Simulation summary

We ran rev-vdW-DF2 on the reaction SiHCl3* → SiCl3* + H* on Ni/Si-terminated NiSi(111) precovered with 0.6 iPr-dad per nm² (1.54 nm² cell, iPr-dad: 1,4-diisopropyl-1,4-diazabutadiene) and found that its TS Si···H distance (bond cleavage) is 1.55 Å, its imaginary frequency of the transition state (magnitude, rigid slab) is 89 cm⁻¹, its net Bader charge of the adsorbate at the transition state is -0.14 e and its zero-point energy contribution to the forward activation barrier is -0.03 eV.

We ran rev-vdW-DF2 on the reaction SiH2I2* → SiHI2* + H* on Co/Si-terminated CoSi(100) precovered with 3.4 CO per nm² (1.17 nm² cell) and found that its TS Si···H distance (bond cleavage) is 2.60 Å, its imaginary frequency of the transition state (magnitude, rigid slab) is 415 cm⁻¹, its net Bader charge of the adsorbate at the transition state is -0.19 e and its zero-point energy contribution to the forward activation barrier is -0.06 eV.

When Si$_{3}$H$_{8}$* → SiH$_{3}$SiHSiH$_{3}$* + H* on Si-terminated tetragonal WSi$_{2}$(112) with 14.5 preadsorbed Si atoms/nm² (1.24 nm² cell) is calculated with rev-vdW-DF2 (remark: the surface itself rearranges; the layer rearranges into a lower form than its reference; the search may have missed a lower arrangement of the layer), the TS Si···H distance (bond cleavage) is 1.68 Å, the imaginary frequency of the transition state (magnitude, rigid slab) is 131 cm⁻¹, the net Bader charge of the adsorbate at the transition state is -0.23 e and the zero-point energy contribution to the forward activation barrier is -0.07 eV.

We ran rev-vdW-DF2 on cleavage of Si$_{3}$H$_{8}$* into SiH$_{3}$SiH$_{2}$SiH$_{2}$* + H* on a tetragonal MoSi$_{2}$(112) slab terminated by Si and pre-covered by 2.4 (CH$_{3}$)$_{3}$CN per nm² (1.65 nm² cell) and found that its TS Si···H distance (bond cleavage) is 1.64 Å, its imaginary frequency of the transition state (magnitude, rigid slab) is 206 cm⁻¹, its net Bader charge of the adsorbate at the transition state is -0.28 e and its zero-point energy contribution to the forward activation barrier is -0.06 eV.